Simulation summary

HSE run on InPd4Sb3, (010) slab, ≈11-Å-thick layer with the outermost Sb substituted by P, indices in the ordered crystal's lattice basis finished: average DOS within approximately ±0.2 eV of the Fermi level = 0.302 states/eV per atom